DFT results

Task: estimate the r²SCAN result for MnRh₂Si (space group Fm3̄m, No. 225).
Answer: volume 13.2 Å³/atom